DFT results

rev-vdW-DF2 predicts that solid Ba(C13H22N)2 (C13H22N has SMILES Cc1c(C)c(CCN(C)C)[c-](C)c1C) (molecular crystal, SG R-3c, 6 f.u./primitive cell) has a ⟨Ba–C⟩ of 2.982 Å, a ⟨Ba–N⟩ of 2.893 Å, a shortest non-bonded C...H distance between molecules of 2.71 Å, a closest approach of hydrogen atoms in different molecules of 2.29 Å and a closest approach of carbon atoms in different molecules of 3.43 Å.